First-principles data

compound, case, functional, remark, transition-state energy (relative to the separated reactants) [eV], activation barrier (from the adsorbed state) [eV]
bare Ru(0001), "reaction [C2H3O2]* + HfCp2Cl2 → Cl* + [C2H3O2]Hf(C5H5)2Cl* (HfCp2Cl2 = dichlorobis(cyclopentadienyl)hafnium) at a full inhibitor layer of acetic acid (bound by AcOH → C2H3O2* + ½ H2; 7.6 per nm²), less one molecule per cell,, 1.57 nm² cell", r2SCAN+rVV10, "not checked against measurements; from a constrained structure, not a true saddle", 1.40, 1.89